Simulation summary

compound; space group; system; functional; result
Hf1 S1 Se1; No. 156; -; optB88-vdW; "elastic constant C33 41.22 GPa; elastic constant C44 10.87 GPa"
C; No. 166; (0001)-plane biaxial strain: +2%; rev-vdW-DF2; strain normal to the (0001) plane 0.561 %
Fe3 Sn1; No. 225; -; PBEsol; "density of states within about 0.2 eV of the Fermi level 0.853 states/eV per atom; mean Fermi velocity 3.306 10⁵ m/s; spin polarisation near the Fermi level -34.06 %; shear modulus (Hill average) 49.90 GPa; Young's modulus (Hill average) 136.5 GPa; elastic constant C11 189.7 GPa"
ordered Na₀.₅Li₀.₅FeF₃; No. 38; spin polarisation off; vdW-DF-cx; energy relative to the ferromagnetic start 1367 meV per Fe atom
Mo1 N2 Ru1; No. 156; -; SevenNet-l3i5 (machine-learned potential); volume 10.5 Å³ per atom
Ga1 N3 Sc1 Y1; No. 12; in the unit cell of YScAlN₃; MS2; hole mass (harmonic mean over directions) 0.462 m_e
Ag1 In1; No. 12; -; r2SCAN; "density of states within about 0.2 eV of the Fermi level 0.303 states/eV per atom; mean Fermi velocity 12.73 10⁵ m/s"
ordered Hf₀.₅Zr₀.₅O₂; No. 65; -1.6% uniaxial deformation along [001]; GW (G0W0@PBE); calculated smallest direct gap 5.221 eV